Calculated properties

LDA+U run on Cr3InO4Cl4 (Pmm2, #25), nanosheet, 1 layer thick (remark: doubtful) finished: ionization energy = 6.57 eV
PBE run on (11-20)-oriented SnCdTe3 surface (R3m, #160), 4.4 Å thick layer finished: ionization energy = 5.04 eV
rev-vdW-DF2 run on Ag2ReCl6 (R-3, #148), nanosheet, 2-layer stack finished: ionization energy = 6.34 eV
PBEsol run on Pb4S3Se (R-3m), (11-20) surface, 8.4 Å film finished: ionization energy = 4.64 eV
HSE06@PBE run on CdCl2 (R-3m, #166), nanosheet, 4-layer stack finished: ionization energy = 8.92 eV
HSE06@PBE run on HfSSe (P2/m, #10), nanosheet, 4-layer stack finished: ionization energy = 6.18 eV
PBE run on BiSnSbTe4, nanosheet finished: ionization energy = 5.05 eV
PBEsol run on AlN, nanosheet finished: ionization energy = 5.42 eV
r2SCAN+D3(BJ) run on SnHf2S6 (C2/m, #12), nanosheet, 1 layer thick finished: ionization energy = 6.90 eV
HSE06 run on Ge2SSe, neutral Se vacancy in a sheet, 32-atom cell finished: ionization energy = 4.97 eV
PBEsol run on InBiPBr, sheet, under +2% of biaxial strain in its plane (remark: doubtful) finished: ionization energy = 4.87 eV
PBEsol run on rutile MgF2 (P42/mnm), (110) surface, 13.1 Å film finished: ionization energy = 8.93 eV